Simulation summary

PET-MAD-S 1.6 (machine-learned potential) predicts that V10Mo in C2/m has a volume of 13.7 Å³/atom.
DFT-r2SCAN predicts that Cd2Zn2STe3 in Cm has a volume of 29.5 Å³/atom.
DFT-r2SCAN gives MoRu3Al2 in P4/mmm a volume of 13.8 Å³/atom.
r2SCAN+SOC predicts that HfTaGe in P4/nmm has a volume of 18.2 Å³/atom.